Formula	Symmetry	Theory	Volume [Å³ per atom]
Au4In5Sn3	#121	GGA-PBEsol	23.8
Sc6PtS2	#189	HSE	19.1
Ag2In2STe2Se	C2	r²SCAN	29.9
Sr3Au2Sn2	#12	r2SCAN+D3(BJ)-ATM	30.4
Au5CuSn6	#162	GGA-PBEsol	21.8
In3Al4P2As5	#8	DFT-LDA	23.7
Zn2HgIn3P3S3	#8	HSE	23.9
CaZrNb2O8	#119	r²SCAN	13.9